Simulation summary

We ran MACE-MPA-0 (machine-learned potential) on a tungsten-for-nickel substitution in Cr3Si-type V3Ni (1 in 8) and found that its substitution energy is 0.66 eV.

When a palladium-for-ruthenium substitution (site 1 of 2) in Al6 Co1 Rh2 Ru3 (space group C2/m) (1 in 6) is calculated with LDA (remark: doubtful: it includes the strain energy of another functional's geometry), the substitution energy is -0.79 eV.